{"formula": "TiNb3Fe4Al16", "sg": "P4/mmm", "xc": "r2SCAN", "density [g/cm³]": 4.62, "energy above competing phases [meV/atom]": 29, "cohesive energy [eV/atom]": 4.54, "states at Fermi level [per eV per atom]": 0.34}
{"formula": "Bi2Sb2PoSe2", "sg": "R-3m, #166", "xc": "r2SCAN+D4", "density [g/cm³]": 7.71, "energy above competing phases [meV/atom]": 61, "states at Fermi level [per eV per atom]": 0.04}
{"formula": "Fe2W2O9", "sg": "Cmc2_1, #36", "xc": "r2SCAN+U", "density [g/cm³]": 5.56, "energy above competing phases [meV/atom]": 75}
{"formula": "Al2C", "sg": "P2_1/m, #11", "xc": "r2SCAN", "density [g/cm³]": 2.84, "energy above competing phases [meV/atom]": 49, "cohesive energy [eV/atom]": 5.06, "states at Fermi level [per eV per atom]": 0.09}
{"formula": "SrCoPd", "sg": "P2_1/m, #11", "xc": "r2SCAN", "density [g/cm³]": 6.29, "energy above competing phases [meV/atom]": 60, "cohesive energy [eV/atom]": 3.88, "states at Fermi level [per eV per atom]": 0.46}
{"formula": "PS3", "sg": "C2, #5", "xc": "r2SCAN+rVV10", "density [g/cm³]": 2.19, "energy above competing phases [meV/atom]": 57, "cohesive energy [eV/atom]": 3.33}
{"formula": "NbMoC2", "sg": "R-3m, #166", "xc": "r2SCAN", "density [g/cm³]": 8.25, "cohesive energy [eV/atom]": 7.13, "states at Fermi level [per eV per atom]": 0.313}
{"formula": "MgTa2N4", "sg": "Fd-3m, #227", "xc": "r2SCAN", "density [g/cm³]": 8.66, "energy above competing phases [meV/atom]": 32, "cohesive energy [eV/atom]": 6.52}
{"formula": "FeSi3", "sg": "Cmmm", "xc": "r2SCAN", "density [g/cm³]": 4.34, "energy above competing phases [meV/atom]": 94, "cohesive energy [eV/atom]": 4.79, "states at Fermi level [per eV per atom]": 0.28}
{"formula": "AlVSiBO6", "sg": "P2_1/c, #14", "xc": "r2SCAN+U", "density [g/cm³]": 3.98, "energy above competing phases [meV/atom]": 59}
{"formula": "Ga2TiS5", "sg": "P-1, #2", "xc": "r2SCAN+rVV10", "density [g/cm³]": 3.44, "energy above competing phases [meV/atom]": 59, "cohesive energy [eV/atom]": 4.31}
{"formula": "W4Zn3", "sg": "C2/m, #12", "xc": "r2SCAN", "density [g/cm³]": 14.37, "energy above competing phases [meV/atom]": 33, "cohesive energy [eV/atom]": 5.15, "states at Fermi level [per eV per atom]": 0.32}
{"formula": "La3Sc2AlO9", "sg": "P2_1/c, #14", "xc": "r2SCAN", "density [g/cm³]": 6.00, "energy above competing phases [meV/atom]": 22, "cohesive energy [eV/atom]": 7.00}
{"formula": "Zn4CO", "sg": "P1, #1", "xc": "r2SCAN", "density [g/cm³]": 6.02, "energy above competing phases [meV/atom]": 85, "cohesive energy [eV/atom]": 3.18, "states at Fermi level [per eV per atom]": 0.12}
{"formula": "BaNiAlSi2", "sg": "P-3m1, #164", "xc": "r2SCAN", "density [g/cm³]": 4.59, "energy above competing phases [meV/atom]": 27, "cohesive energy [eV/atom]": 4.45, "states at Fermi level [per eV per atom]": 0.29}
{"formula": "Zn3PtO5", "sg": "Pmn2_1, #31", "xc": "r2SCAN", "density [g/cm³]": 7.20, "cohesive energy [eV/atom]": 3.96}
{"formula": "rock-salt MnO", "xc": "r2SCAN", "density [g/cm³]": 5.48, "energy above competing phases [meV/atom]": 37, "cohesive energy [eV/atom]": 4.91, "lab value": "density = 5.4 g/cm³ (298 K), cohesive energy = 4.75 eV per atom (six-coordinate structure)"}
{"formula": "La2Sc3Ni5", "sg": "Pmm2", "xc": "r2SCAN", "density [g/cm³]": 6.41, "energy above competing phases [meV/atom]": 23, "cohesive energy [eV/atom]": 4.69, "states at Fermi level [per eV per atom]": 0.78}
{"formula": "Mo3Si", "sg": "I4/mcm, #140", "xc": "r2SCAN", "density [g/cm³]": 8.75, "cohesive energy [eV/atom]": 5.43, "states at Fermi level [per eV per atom]": 0.668, "lab value": "Mo3Si (cubic, Pm-3n): density = 8.97 g/cm³ (theoretical density)"}
{"formula": "K4BN2Cl", "sg": "P2_1/c, #14", "xc": "r2SCAN", "density [g/cm³]": 1.98, "energy above competing phases [meV/atom]": 40, "cohesive energy [eV/atom]": 3.50}
{"formula": "SrSnNbN3", "sg": "Pbcn, #60", "xc": "r2SCAN", "density [g/cm³]": 5.76, "energy above competing phases [meV/atom]": -6, "cohesive energy [eV/atom]": 5.20}
{"formula": "Cu2AgSn", "sg": "Pmmn", "xc": "r2SCAN", "density [g/cm³]": 9.38, "cohesive energy [eV/atom]": 3.40, "states at Fermi level [per eV per atom]": 0.257}
{"formula": "MgSc2O4", "sg": "Cmc2_1, #36", "xc": "r2SCAN", "density [g/cm³]": 4.01, "energy above competing phases [meV/atom]": 79, "cohesive energy [eV/atom]": 6.54}
{"formula": "LaBiCdO2F4", "sg": "I4mm, #107", "xc": "r2SCAN+rVV10", "density [g/cm³]": 6.78, "cohesive energy [eV/atom]": 4.64}